formula & space group & case & method & remark & theoretical band gap [eV] & experiment \\
\hline
Hg$_{4}$CdS$_{3}$Te$_{2}$ & Cm & - & SG4 & - & 0.00 & - \\
AlSc$_{3}$N$_{4}$ & I4/mmm & - & r²SCAN & - & 0.77 & - \\
SnAgNi$_{2}$ & Cmcm & - & r²SCAN & - & 0.00 & - \\
cubic Laves phase Co$_{2}$Zr & - & +0.8% uniaxial strain along [001] & HISS & - & 0.00 & - \\
RhScSe & F-43m & - & optB88-vdW & - & 0.00 & - \\
CaO$_{2}$ & Cmcm & on the lattice of SrO2 & r²SCAN & - & 2.68 & - \\
Pt$_{2}$SSe$_{2}$Te & P3m1 & - & LDA (VWN) & - & 0.00 & - \\
Sr$_{2}$CN$_{2}$I$_{2}$ & C2/m & on the lattice of Ba2CN2I2 & HSE & - & 4.35 & - \\
Mg2SeTe & P3m1 & -0.5% biaxial strain in the (0001) plane & GW (G₀W₀@PBEsol) & - & 3.01 & - \\
RhMo & Cmmm & - & HSEsol & - & 0.00 & RhMo (phase not stated): band gap 0 eV (a metal, no gap) \\
ZnNiBaCl$_{6}$ & P312 & - & LDA & - & 0.96 & - \\
GaAlRu$_{2}$ & P4/mmm & - & HSE12 & - & 0.00 & - \\
Cd$_{3}$LiRbO$_{4}$ & Cm & - & HSE & - & 2.09 & - \\
zinc-blende MgSe & - & -1.6% biaxial strain in the (001) plane & LDA & - & 2.40 & unstrained MgSe (zinc blende, F-43m): band gap 4.05 eV (300 K) \\
cubic ZrCaF$_{6}$ & Fm-3m & +2.4% biaxial strain in the (001) plane & DD-RSH-CAM & - & 14.28 & - \\
MgAgSr$_{2}$ & Amm2 & on the lattice of Sr2AgZn & HSE & - & 0.00 & - \\
Mg2CdZnSe3S & Cm & - & DD-r2SCANH & - & 3.48 & - \\
SnCs$_{2}$S$_{2}$O$_{8}$ & R-3m & - & RS-DDH & - & 6.49 & - \\
Ga$_{2}$La$_{3}$ & I4/mmm & -3% biaxial strain in the (001) plane & r2SCAN+SOC & - & 0.00 & - \\
Ga$_{2}$NiRh$_{3}$ & P-3m1 & - & HSE & - & 0.00 & - \\
M'-LuTaO4 & P2/c & - & DD-RSH-CAM & - & 6.96 & - \\
SnAg$_{2}$Sb & Fm-3m & - & MS-PBEl & - & 0.00 & - \\
Hg$_{4}$PbS$_{4}$Se & R3m & - & optB88-vdW & doubtful: the gap is so narrow that the bands may be crossed or inverted & 0.03 & - \\
AlB$_{2}$P$_{2}$Sb & P3m1 & - & HSE & - & 0.99 & - \\